Simulation summary

When Fe₂CoAuN (space group P4/mmm) is calculated with DFT (r2SCAN), the calculated band gap with spin-orbit coupling is 0.00 eV.
We ran DFT (r2SCAN) on ScAgGe (space group Pnma) and found that its states at the Fermi level per eV per atom of its element (Sc 3d) is 0.24, its states at the Fermi level per eV per atom of its element (Ag 4d) is 0.016, its states at the Fermi level per eV per atom of its element (Ge 4s) is 0.003 and its states at the Fermi level per eV per atom of its element (Ge 4p) is 0.026.
When La₄Ni₃Rh (space group Pmm2) is calculated with DFT (r2SCAN), the mean Bader charge (La) is 1.18 e, the mean Bader charge (Ni) is -1.10 e and the mean Bader charge (Rh) is -1.42 e.
When SrPdPuS₃ (space group P2₁/m) is calculated with DFT (r2SCAN), the magnetisation is 0.37 T and the spin polarisation at Fermi level is 87 %.
When EuY(BO₃)₂ (space group R3̄) is calculated with DFT (r2SCAN), the effective density of valence states at 300 K is 4.4e+19 per cm³, the distance to the next valence band of its spin is 0.27 eV and the distance to the valence top of the other spin is 0.51 eV.
When CeTi₂O₆ (space group C2/c) is calculated with DFT (r2SCAN), the field gradient Vzz (Ce) is -12.9 ×10²¹ V/m², the field gradient's asymmetry (Ce) is 0.18, the field gradient Vzz (Ti) is -2.75 ×10²¹ V/m², the field gradient's asymmetry (Ti) is 0.78, the quadrupole coupling size (Ti) is 16.4 MHz and the highest NQR line (Ti) is 3.29 MHz.
We ran r2SCAN+rVV10 on Ca4BiSbS (space group Cmcm) and found that its nearest neighbours (Ca–S) is 2.57 Å, its nearest neighbours (Ca–Sb) is 3.11 Å and its nearest neighbours (Ca–Bi) is 3.13 Å.
We ran DFT (r2SCAN) on La6Ru3Bi (space group P21/m) and found that its electrons per atom (filled shells, La 5d) is 2.1, its band centre from the Fermi level (filled shells, La 5d) is -1.88 eV, its electrons per atom (filled shells, La 4f) is 0.2, its band centre from the Fermi level (filled shells, La 4f) is -1.67 eV, its electrons per atom (filled shells, Ru 4d) is 7.4 and its band centre from the Fermi level (filled shells, Ru 4d) is -1.92 eV.